Calculated properties

- monoclinic HfO2, Mo_Hf center, spin state with total moment 2 μB for defect charge -2 and 1 μB for defect charge -3: HISS + one-dimensional multiphonon theory with HSE06 coupling (remark: one charge is never the lowest (negative U); the carrier changes its orbital on the way; one charge would lose its carrier to a band; from an extrapolated curve; such values missed their lab check badly, and real capture can be far faster) direct multiphonon electron capture cross-section at 300 K, charge state -2 2.4e-24 cm²
- 4H-SiC [P63mc], Os_Si center, Si k-site, spin moment 1 μB at q = +1, 0 μB at q = 0, not the ground-state structure at q = 0 but a metastable one: r2SCAN + one-dimensional multiphonon theory with HSE06 coupling (remark: other routes probably dominate; such values missed their lab check badly, and real capture can be far faster) direct multiphonon electron capture cross-section at 300 K, charge state +1 1.1e-24 cm²
- wurtzite GaN [P63mc], Si on N's site, net spin 1 μB at charge 0 and 0 μB at charge -1: DD-r2SCAN + one-dimensional multiphonon theory with HSE06 coupling (remark: from an extrapolated curve; other routes probably dominate; such values missed their lab check badly, and real capture can be far faster) direct NMP hole capture cross section, 300 K, charge state -1 9.3e-22 cm²
- beta-Si3N4 [P63/m], Ge on Si's site next to a vacancy of N, on the N site with 3 Si neighbours at a mean 1.74 Å, net spin 0 μB at charge +1 and 1 μB at charge 0, in a metastable form at charge 0: DD-r2SCAN + one-dimensional multiphonon theory with HSE06 coupling (remark: from an extrapolated curve; other routes probably dominate; depends on where the coupling is taken; such values missed their lab check badly, and real capture can be far faster) direct multiphonon electron capture cross-section at 300 K, charge state +1 1.8e-23 cm²